DFT results

r²SCAN+rVV10 run on melt-quenched amorphous Zr0.78La0.22Ox (remark: a learned potential made the glass; this method failed its lab check; its conductivities tend to be low) finished: Allen-Feldman thermal conductivity (600 K) = 1.08 W/(m K)
r²SCAN+rVV10 run on melt-quenched amorphous Si0.7Y0.3Ox (remark: a learned potential made the glass; this method failed its lab check; its conductivities tend to be low) finished: Allen-Feldman thermal conductivity (100 K) = 0.408 W/(m K), Allen-Feldman thermal conductivity (150 K) = 0.548 W/(m K), Allen-Feldman thermal conductivity (200 K) = 0.644 W/(m K), Allen-Feldman thermal conductivity (250 K) = 0.712 W/(m K), Allen-Feldman thermal conductivity (400 K) = 0.835 W/(m K), Allen-Feldman thermal conductivity (500 K) = 0.880 W/(m K)
r²SCAN+rVV10 run on amorphous In15Sb5Se80 (remark: a learned potential made the glass; this method failed its lab check; its conductivities tend to be low) finished: Allen-Feldman thermal conductivity (600 K) = 0.156 W/(m K)
r²SCAN+rVV10 run on melt-quenched amorphous Se0.46Sb0.34As0.2 (remark: a learned potential made the glass; this method failed its lab check; its conductivities tend to be low) finished: Allen-Feldman thermal conductivity (100 K) = 0.144 W/(m K), Allen-Feldman thermal conductivity (150 K) = 0.152 W/(m K), Allen-Feldman thermal conductivity (200 K) = 0.156 W/(m K), Allen-Feldman thermal conductivity (250 K) = 0.158 W/(m K), Allen-Feldman thermal conductivity (400 K) = 0.160 W/(m K), Allen-Feldman thermal conductivity (500 K) = 0.160 W/(m K)
r²SCAN+rVV10 run on melt-quenched amorphous Ta0.67Bi0.21Al0.06W0.06Ox (remark: a learned potential made the glass; this method failed its lab check; its conductivities tend to be low) finished: Allen-Feldman thermal conductivity (100 K) = 0.309 W/(m K), Allen-Feldman thermal conductivity (150 K) = 0.418 W/(m K), Allen-Feldman thermal conductivity (200 K) = 0.500 W/(m K), Allen-Feldman thermal conductivity (250 K) = 0.561 W/(m K), Allen-Feldman thermal conductivity (400 K) = 0.667 W/(m K), Allen-Feldman thermal conductivity (500 K) = 0.702 W/(m K)
r²SCAN+rVV10 run on melt-quenched amorphous SiHfGeOx (Si:Hf:Ge = 42:32:26) (remark: a learned potential made the glass; the cells have voids; this method failed its lab check; its conductivities tend to be low) finished: Allen-Feldman thermal conductivity (600 K) = 0.662 W/(m K)
r²SCAN+rVV10 run on melt-quenched amorphous Te0.77Se0.13Ge0.1 (remark: a learned potential made the glass; this method failed its lab check; its conductivities tend to be low) finished: Allen-Feldman thermal conductivity (600 K) = 0.127 W/(m K)
r²SCAN+rVV10 run on amorphous Si53Ca47 oxynitride with 16% N (remark: a learned potential made the glass; this method failed its lab check; its conductivities tend to be low) finished: Allen-Feldman thermal conductivity (600 K) = 1.03 W/(m K)
r²SCAN+rVV10 run on amorphous Nb35Al7Te58 oxide (remark: a learned potential made the glass; this method failed its lab check; its conductivities tend to be low) finished: Allen-Feldman thermal conductivity (600 K) = 0.688 W/(m K)
r²SCAN+rVV10 run on amorphous Ge23Ga17Se60 (remark: a learned potential made the glass; this method failed its lab check; its conductivities tend to be low) finished: Allen-Feldman thermal conductivity (600 K) = 0.203 W/(m K)
r²SCAN+rVV10 run on melt-quenched amorphous silicon-carbon-nitrogen (74 at.% Si, 13 at.% C and 13 at.% N, density 2.398 g/cm³) (remark: a learned potential made the glass; this method failed its lab check; its conductivities tend to be low) finished: Allen-Feldman thermal conductivity (100 K) = 0.417 W/(m K), Allen-Feldman thermal conductivity (150 K) = 0.583 W/(m K), Allen-Feldman thermal conductivity (200 K) = 0.683 W/(m K), Allen-Feldman thermal conductivity (250 K) = 0.745 W/(m K), Allen-Feldman thermal conductivity (400 K) = 0.829 W/(m K), Allen-Feldman thermal conductivity (500 K) = 0.852 W/(m K)
r²SCAN+rVV10 run on melt-quenched amorphous Te0.37S0.27Se0.23Sb0.13 (remark: a learned potential made the glass; this method failed its lab check; its conductivities tend to be low) finished: Allen-Feldman thermal conductivity (100 K) = 0.134 W/(m K), Allen-Feldman thermal conductivity (150 K) = 0.140 W/(m K), Allen-Feldman thermal conductivity (200 K) = 0.142 W/(m K), Allen-Feldman thermal conductivity (250 K) = 0.144 W/(m K), Allen-Feldman thermal conductivity (400 K) = 0.145 W/(m K), Allen-Feldman thermal conductivity (500 K) = 0.145 W/(m K)